Calculated properties

orthorhombic (Pca2_1) Hf₀.₅Zr₀.₅O₂(001) ferroelectric capacitor with Ti-terminated TiN(111) electrodes at zero bias, 8 cation planes thick, ordered alloy, rock-salt TiN strained to fit the film, single domain, polarization counted from cubic fluorite, with Ga in place of all the outermost cations and 1/2 O removed for each outermost cation at its top interface, polarized away from the top interface, at the interface that the polarization points toward by r²SCAN+rVV10 (remark: not checked against measurements; an interface reacted; the film became distorted at an interface; the film reconstructed here) -> d(outermost film cations–first electrode plane) 2.66 angstrom, corrugation of the electrode plane nearest the film 0.17 angstrom, Bader charge per unit area of the electrode half nearer the interface 6.00 e/nm², mean Bader charge q_Bader of the film's outermost O -1.42 e, greatest out-of-plane protrusion of the film's O atoms past its interfacial cation layer 1.57 angstrom
Ru(0001)/w-AlN(0001)/Ru(0001) junction in short circuit, 8 cation planes thick, hcp Ru strained to fit the film, abrupt single-domain model, with 1/3 N added for each outermost cation at its top interface, polarized toward the top interface, at the interface that the polarization points toward by r²SCAN+rVV10 (remark: not checked against measurements) -> d(outermost film cations–first electrode plane) 2.79 angstrom, corrugation of the electrode plane nearest the film 0.05 angstrom, Bader charge per unit area of the electrode half nearer the interface -0.41 e/nm², mean Bader charge q_Bader of the film's outermost N -2.11 e, greatest out-of-plane protrusion of the film's N atoms past its interfacial cation layer 1.69 angstrom